Simulation summary

* SrPt2SbGe [P4/nmm, no. 129]: r²SCAN+SOC mean atomic volume 21.5 Å³ per atom